DFT results

## C$_{17}$H$_{12}$ClN$_3$O$_5$ (P$\bar{1}$, no. 2)
r²SCAN+rVV10 results
N 2p orbital occupancy per atom: 3.0
normalized first moment of the occupied N 2p projected density of states about the VBM: -5.54 eV
Cl 3p orbital occupancy per atom: 5.1
normalized first moment of the occupied Cl 3p projected density of states about the VBM: -3.07 eV

## Tl$_2$MoOF$_5$ (I4mm, no. 107)
r²SCAN+U+rVV10 results
Tl 6s orbital occupancy per atom: 1.9
normalized first moment of the occupied Tl 6s projected density of states about the VBM: -2.67 eV
Tl 6p orbital occupancy per atom: 0.4
normalized first moment of the occupied Tl 6p projected density of states about the VBM: -4.12 eV
Mo 4d orbital occupancy per atom: 3.3
normalized first moment of the occupied Mo 4d projected density of states about the VBM: -4.64 eV

## Sr8PdCu2 (C2/m)
r²SCAN+rVV10 results
Pd 4d orbital occupancy per atom: 9.7
occupied Pd 4d band centre relative to E$_F$: -3.19 eV
Cu 3d orbital occupancy per atom: 9.9
occupied Cu 3d band centre relative to E$_F$: -2.93 eV

## Mn$_3$Sn$_2$V(PO$_4$)$_6$ (R3, no. 146)
r²SCAN+U results
Mn 3d orbital occupancy per atom: 5.0
normalized first moment of the occupied Mn 3d projected density of states about the VBM: -3.05 eV
Sn 5s orbital occupancy per atom: 1.3
normalized first moment of the occupied Sn 5s projected density of states about the VBM: -5.04 eV
Sn 5p orbital occupancy per atom: 0.8
normalized first moment of the occupied Sn 5p projected density of states about the VBM: -6.03 eV

## C38H38O4 (P-1)
r²SCAN+rVV10 results
C 2p orbital occupancy per atom: 2.8
normalized first moment of the occupied C 2p projected density of states about the VBM: -4.70 eV
H 1s orbital occupancy per atom: 0.7
normalized first moment of the occupied H 1s projected density of states about the VBM: -5.45 eV
O 2p orbital occupancy per atom: 4.7
normalized first moment of the occupied O 2p projected density of states about the VBM: -4.18 eV

## Cs$_6$U$_5$O$_{12}$(AsO$_4$)$_4$ (P$\bar{1}$, no. 2)
r2SCAN results
As 4s orbital occupancy per atom: 0.5
normalized first moment of the occupied As 4s projected density of states about the VBM: -8.05 eV
As 4p orbital occupancy per atom: 1.2
normalized first moment of the occupied As 4p projected density of states about the VBM: -4.40 eV
O 2p orbital occupancy per atom: 4.7
normalized first moment of the occupied O 2p projected density of states about the VBM: -2.17 eV

## TbRhGe (Pnma, no. 62)
r2SCAN results
Tb 5d orbital occupancy per atom: 2.1
occupied Tb 5d band centre relative to E$_F$: -2.55 eV
Rh 4d orbital occupancy per atom: 8.3
occupied Rh 4d band centre relative to E$_F$: -2.70 eV
Ge 4s orbital occupancy per atom: 1.3
occupied Ge 4s band centre relative to E$_F$: -9.18 eV

## Hf$_2$Ni$_2$Bi (P4/mbm, no. 127)
r2SCAN results
Hf 5d orbital occupancy per atom: 3.1
occupied Hf 5d band centre relative to E$_F$: -2.67 eV
Ni 3d orbital occupancy per atom: 8.9
occupied Ni 3d band centre relative to E$_F$: -2.25 eV
Bi 6s orbital occupancy per atom: 1.6
occupied Bi 6s band centre relative to E$_F$: -12.18 eV